{"compound": "Ga3Al2P3Sb2", "space_group": "Imm2, no. 44", "system": "(100) surface, 6.1 Å film", "method": "HSE06", "E_surf [J/m^2]": 0.74}